Computed values

rev-vdW-DF2 gives Al(CH3)2Cl/Ta(110) (clean surface) (molecular adsorption, coverage 0.81 nm⁻²) (remark: at best metastable, as a reacted form is lower in r2SCAN+rVV10) a min. d(Cl–Ta), adsorbate Cl to surface Ta of 2.48 Å.
rev-vdW-DF2 predicts that adsorption of ClF3 on Ta-terminated θ-TaN(0001) (bare) (coverage 1.12 per nm², reacted: split into Cl (on Ta) and 3 × F (on Ta), 3 Cl-F bonds opened) (remark: the surface is metastable, as it has a lower form) has a min. d(Cl–Ta), adsorbate Cl to surface Ta of 2.50 Å.